formula & symmetry & method & result \\
\hline
LaPtO$_{3}$ & Pbcm & r2SCAN meta-GGA & rms displacement along one axis at 0 K (La) 0.034 Å; rms displacement along one axis at 0 K (Pt) 0.029 Å; rms displacement along one axis at 0 K (O) 0.058 Å \\
CoC$_{2}$N$_{4}$H$_{2}$ & Pnnm & r2SCAN meta-GGA & rms displacement along one axis at 0 K (Co) 0.046 Å; rms displacement along one axis at 0 K (C) 0.062 Å; rms displacement along one axis at 0 K (N) 0.067 Å; rms displacement along one axis at 0 K (H) 0.137 Å \\